Computed values

At the r2SCAN level, rhombohedral AsO<sub>3</sub>Y (space group #160) (for T = 300 K) shows a lattice thermal conductivity within one 100 nm grain (a) of 5.2 W/(m K), a lattice thermal conductivity within one 100 nm grain (b) of 5.2 W/(m K) and a lattice thermal conductivity within one 100 nm grain (c) of 3.1 W/(m K).
At the HSE06 with spin–orbit coupling level, holes in the valence band of monoclinic Ag<sub>2</sub>In<sub>2</sub>S<sub>3</sub>Se (space group #5) shows a Seebeck coefficient at 600 K (doping 1e+18 per cm³) of 627 μV/K, a Seebeck coefficient at 600 K (doping 1e+19 per cm³) of 431 μV/K, a Seebeck coefficient at 600 K (doping 1e+20 per cm³) of 251 μV/K and a Seebeck coefficient at 600 K (doping 1e+21 per cm³) of 117 μV/K.
At the HSE06 with spin–orbit coupling level, CB electrons in tetragonal BeTe<sub>2</sub>Zn (space group #115) shows a Seebeck coefficient at 900 K (doping 1e+18 per cm³) of -595 μV/K, a Seebeck coefficient at 900 K (doping 1e+19 per cm³) of -402 μV/K, a Seebeck coefficient at 900 K (doping 1e+20 per cm³) of -244 μV/K and a Seebeck coefficient at 900 K (doping 1e+21 per cm³) of -128 μV/K.
At the r2SCAN level, monoclinic Bi<sub>2</sub>O<sub>2</sub>S<sub>3</sub>Sr<sub>2</sub> (space group #12) (remark: without LO-TO splitting) shows a top optical phonon of 581 cm⁻¹.